Computed values

monoclinic Rb2Nb3F9 [C2/m] / DD-r2SCANH with spin-orbit coupling / energy by which the lowest direct gap exceeds the band gap with the DD-r2SCANH functional 0.00 eV
monoclinic K2Cd2O3 [P21/c] / DD-r2SCANH with spin-orbit coupling / energy by which the lowest direct gap exceeds the band gap with the DD-r2SCANH functional 0.00 eV
trigonal BaCu2GeSe4 [P3121] / DD-r2SCANH with spin-orbit coupling / energy by which the lowest direct gap exceeds the band gap with the DD-r2SCANH functional 0.00 eV
orthorhombic La3AlSe6 [Cmc21] / DD-r2SCANH with spin-orbit coupling / energy by which the lowest direct gap exceeds the band gap with the DD-r2SCANH functional 0.00 eV
orthorhombic RbNa2P [Pmmn] / DD-r2SCANH with spin-orbit coupling / energy by which the lowest direct gap exceeds the band gap with the DD-r2SCANH functional 0.03 eV
spinel magnesium gallium oxide [Fd-3m] / DD-r2SCANH with spin-orbit coupling / energy by which the lowest direct gap exceeds the band gap with the DD-r2SCANH functional 0.00 eV
monoclinic RbNaTiO3 [C2/c] / DD-r2SCANH with spin-orbit coupling / energy by which the lowest direct gap exceeds the band gap with the DD-r2SCANH functional 0.07 eV
orthorhombic Ag2SiO3 (silver metasilicate) [P212121] / DD-r2SCANH with spin-orbit coupling / energy by which the lowest direct gap exceeds the band gap with the DD-r2SCANH functional 0.00 eV